First-principles data

K$_{3}$GeO$_{3}$(NH$_{2}$) (#2) by r2SCAN -> r.m.s. amplitude of vibration of hydrogen parallel to the a axis at 298 K 0.190 Å, RMS atomic displacement (H, b axis, 298 K) 0.173 Å, 298 K rms displacement ⟨u_c²⟩^(1/2) of hydrogen atoms 0.164 Å
alumotantite (AlTaO$_{4}$) by r2SCAN -> r.m.s. amplitude of vibration of aluminum parallel to the a axis at 298 K 0.062 Å, RMS atomic displacement (Al, b axis, 298 K) 0.056 Å, 298 K rms displacement ⟨u_c²⟩^(1/2) of aluminum atoms 0.054 Å, r.m.s. amplitude of vibration of tantalum parallel to the a axis at 298 K 0.048 Å, RMS atomic displacement (Ta, b axis, 298 K) 0.049 Å, 298 K rms displacement ⟨u_c²⟩^(1/2) of tantalum atoms 0.053 Å